Simulation summary

Calculations on Rb2LiTlI4 [P2/m] with hybrid DFT (HSE06) yield an average volume per atom of 44 Å^3/atom.
With DFT (r2SCAN), we obtain for GeO2 [#46] (+2% uniaxial strain along [100]) a strain energy per atom of 1.238 meV atom⁻¹ and a stress along the uniaxial loading direction (positive for tension) of 1.103 GPa.
With DFT (r2SCAN), we obtain for Zn3Au2Sr2Si3 [#5] a formation energy from the elements of -0.4 eV/atom.
With DFT (r2SCAN), we obtain for BaNa2SnS2Se2 [C2] an electron effective mass of 0.36 m₀.
Calculations on CdAgLiSiSe3Te [#1] with DFT (PBEsol) yield an electron effective mass of 0.15 m₀.
With hybrid DFT (HSE06), we obtain for B2PSb [#12] (remark: without LO-TO splitting) a highest phonon wavenumber at q = 0 (without LO–TO splitting) of 471 cm^-1.
Calculations on InGaK2O4 [#10] with r²SCAN+D3(BJ)-ATM yield a lowest Γ-point phonon frequency excluding acoustic modes (imaginary reported as negative) of 111.9 cm^-1, a mean electronic dielectric constant ε∞ of 3.558 and a zero-frequency electronic refractive index (directional average) of 1.886.
With hybrid DFT (HSE06), we obtain for BaAgOH [#129] (remark: doubtful: it includes the strain energy of another functional's geometry) a formation energy from the elements of -1.1 eV/atom.
With DFT (r2SCAN), we obtain for NiRhCa2Ge2 [#115] a ρab (phonon-limited, 300 K) of 42.05 uOhm cm, a phonon-limited resistivity along the c axis at 300 K of 62.51 uOhm cm, an electron-phonon coupling parameter of 0.547 and an electron mean free path at 300 K of 3.418 nm.
With hybrid DFT (HSE06), we obtain for Ga5Sb2As3 [#119] a theoretical bandgap of 0.8 eV. In experiments on GaAs0.6Sb0.4 (alloy, F-43m), the band gap is 0.95 eV (298 K, E0 transition; flash-evaporated films and bulk samples, optical measurement).
With DFT (r2SCAN), we obtain for BaAs2B2O7 [#155] a reciprocal of the direction-averaged inverse hole effective mass of 1.433 m₀.
Calculations on BaCaScTaO6 [F-43m] with DFT (LDA) yield a theoretical bandgap of 3.1 eV.
Calculations on AgKSe [#129] (+3.6% shear strain between [001] and [110]) with hybrid DFT (HSE06) yield a theoretical smallest valence-to-conduction band gap at the same k-point of 1.365 eV, a strain energy per atom of 1.406 meV atom⁻¹ and a shear stress of 0.472 GPa.
Calculations on Al2CuW3 [#10] (on the lattice of Ti3CuAl2) with DFT (PBEsol) yield an average DOS within approximately ±0.2 eV of the Fermi level of 0.635 states/eV per atom, a direction-averaged Drude plasma frequency of 5.187 eV and a direction-averaged ρλ of 10.12 10⁻¹⁶ Ω m².
With DFT (r2SCAN), we obtain for ScSbO4 [#13] (remark: without LO-TO splitting) a highest phonon wavenumber at q = 0 (without LO–TO splitting) of 762 cm^-1.
Calculations on ZnPt3 [#139] with PET-OMAD-S (machine-learned potential) (remark: without LO-TO splitting) yield a highest phonon wavenumber at q = 0 (without LO–TO splitting) of 191 cm^-1.